DFT results

triclinic thallium mercury platinum telluride Tl16Hg7PtTe16 in P1, No. 1 was studied in r2SCAN+rVV10, where its ρ equals 8.78 g/cm^3, its decomposition energy ΔEd (compound minus competing phases) equals 53 meV per atom and its cohesive energy of the solid equals 2.47 eV/atom.